Simulation summary

Calculations on a (100) slab of Ga1 P1 [No. 136] (13.3-Å-thick slab) with HSE06 hybrid DFT yield a mean nearest-neighbour distance of 2.324 Å, a z_max − z_min of the slab's atomic positions of 11.26 Å and a smallest interatomic separation of 2.262 Å.

With DFT (PBEsol), we obtain for a (10-11) slab of Ir3 Zn2 [No. 166] (9.4-Å-thick slab) a mean nearest-neighbour distance of 2.569 Å, a z_max − z_min of the slab's atomic positions of 8.732 Å and a smallest interatomic separation of 2.534 Å.

With r2SCAN meta-GGA, we obtain for a (0001) slab of In3 Sc1 Ti3 [No. 176] (9.4-Å-thick slab) a mean nearest-neighbour distance of 2.846 Å, a z_max − z_min of the slab's atomic positions of 7.413 Å and a smallest interatomic separation of 2.756 Å.

With r2SCAN meta-GGA, we obtain for a (001) slab of Ca1 La1 Si2 [No. 63] (6.6-Å-thick slab) a mean nearest-neighbour distance of 2.690 Å, a z_max − z_min of the slab's atomic positions of 5.194 Å and a smallest interatomic separation of 2.368 Å.

Calculations on the (100) surface of Hf2PdSi2 [C2/m] (4.5 Å film) with r2SCAN meta-GGA yield a mean nearest-neighbour distance of 2.555 Å, a z_max − z_min of the slab's atomic positions of 3.501 Å and a smallest interatomic separation of 2.437 Å.

Calculations on the (11-20) surface of delafossite CuAlO2 [R-3m] (7.1 Å film) with HSE06 hybrid DFT yield a mean nearest-neighbour distance of 1.822 Å, a z_max − z_min of the slab's atomic positions of 5.848 Å and a smallest interatomic separation of 1.755 Å.

Calculations on a (100) slab of As2 Cu1 Pd7 [No. 139] (4.0-Å-thick slab) with r2SCAN meta-GGA yield a mean nearest-neighbour distance of 2.467 Å, a z_max − z_min of the slab's atomic positions of 2.782 Å and a smallest interatomic separation of 2.429 Å.

Calculations on a (110) slab of Sc1 Te1 [No. 129] (5.6-Å-thick slab) with r2SCAN meta-GGA yield a mean nearest-neighbour distance of 2.891 Å, a z_max − z_min of the slab's atomic positions of 3.592 Å and a smallest interatomic separation of 2.891 Å.

With r2SCAN meta-GGA, we obtain for a (110) slab of Ca8 Ga2 Si1 [No. 12] (9.9-Å-thick slab) a mean nearest-neighbour distance of 3.032 Å, a z_max − z_min of the slab's atomic positions of 9.507 Å and a smallest interatomic separation of 2.969 Å.

With r2SCAN meta-GGA, we obtain for a (11-20) slab of C1 Si3 [No. 187] (8.5-Å-thick slab) a mean nearest-neighbour distance of 2.024 Å, a z_max − z_min of the slab's atomic positions of 8.383 Å and a smallest interatomic separation of 1.369 Å.

With HSE06 hybrid DFT, we obtain for the (100) surface of KBiO2 [C2/c] (15.9 Å film) a mean nearest-neighbour distance of 2.214 Å, a z_max − z_min of the slab's atomic positions of 14.97 Å and a smallest interatomic separation of 2.050 Å.

Calculations on a (100) slab of Ag1 Au1 Pd1 Sc1 [No. 119] (6.0-Å-thick slab) with r2SCAN meta-GGA yield a mean nearest-neighbour distance of 2.835 Å, a z_max − z_min of the slab's atomic positions of 4.337 Å and a smallest interatomic separation of 2.781 Å.

With r2SCAN meta-GGA, we obtain for a (11-20) slab of Bi2 Sb2 Te3 [No. 166] (10.9-Å-thick slab) a mean nearest-neighbour distance of 2.907 Å, a z_max − z_min of the slab's atomic positions of 8.781 Å and a smallest interatomic separation of 2.755 Å.

Calculations on a (100) slab of ordered Cd0.2Hg0.4Zn0.4Se [No. 119] (8.3-Å-thick slab) with HSE06 hybrid DFT yield a mean nearest-neighbour distance of 2.514 Å, a z_max − z_min of the slab's atomic positions of 7.036 Å and a smallest interatomic separation of 2.411 Å.

Calculations on a (100) slab of C1 Mo1 W1 [No. 29] (6.0-Å-thick slab) with r2SCAN meta-GGA yield a mean nearest-neighbour distance of 2.069 Å, a z_max − z_min of the slab's atomic positions of 4.660 Å and a smallest interatomic separation of 2.037 Å.

With DFT (PBEsol), we obtain for a (11-20) slab of Al1 Ni1 [No. 156] (4.1-Å-thick slab) a mean nearest-neighbour distance of 2.363 Å, a z_max − z_min of the slab's atomic positions of 2.945 Å and a smallest interatomic separation of 2.302 Å.

With r2SCAN meta-GGA, we obtain for the (110) surface of Cu4Si [I4/m] (7.9 Å film) a mean nearest-neighbour distance of 2.402 Å, a z_max − z_min of the slab's atomic positions of 6.717 Å and a smallest interatomic separation of 2.356 Å.

With r2SCAN meta-GGA, we obtain for a (001) slab of SC16 GaAs (10.4-Å-thick slab) a mean nearest-neighbour distance of 2.398 Å, a z_max − z_min of the slab's atomic positions of 8.961 Å and a smallest interatomic separation of 2.371 Å.

With r2SCAN meta-GGA, we obtain for a (110) slab of Heusler ScAu2Al (6.9-Å-thick slab) a mean nearest-neighbour distance of 2.786 Å, a z_max − z_min of the slab's atomic positions of 4.815 Å and a smallest interatomic separation of 2.755 Å.

Calculations on a (110) slab of Ir1 Nb2 Pd1 (ca. 8 Å thick, outermost niobium exchanged for tantalum) with DFT (PBEsol) yield a mean nearest-neighbour distance of 2.679 Å, an out-of-plane distance between the outermost atoms of 5.951 Å and a dNN between a substituted site and the rest of the film of 2.604 Å.

With r2SCAN meta-GGA, we obtain for a (001) slab of Co4 In1 O8 [No. 216] (4.1-Å-thick slab) a mean nearest-neighbour distance of 1.855 Å, a z_max − z_min of the slab's atomic positions of 2.235 Å and a smallest interatomic separation of 1.827 Å.

With r2SCAN meta-GGA, we obtain for a (110) slab of Fe1 Rh1 Ta1 Zn1 [No. 216] (8.5-Å-thick slab) a mean nearest-neighbour distance of 2.538 Å, a z_max − z_min of the slab's atomic positions of 6.794 Å and a smallest interatomic separation of 2.475 Å.

With r2SCAN meta-GGA, we obtain for a (10-10) slab of F6 Ni1 Pb1 [No. 148] (6.0-Å-thick slab) a mean nearest-neighbour distance of 1.967 Å, a z_max − z_min of the slab's atomic positions of 7.566 Å and a smallest interatomic separation of 1.874 Å.

With DFT (PBEsol), we obtain for a (101) slab of Co2 Sc3 Zn1 [No. 123] (11.8-Å-thick slab) a mean nearest-neighbour distance of 2.599 Å, a z_max − z_min of the slab's atomic positions of 10.48 Å and a smallest interatomic separation of 2.402 Å.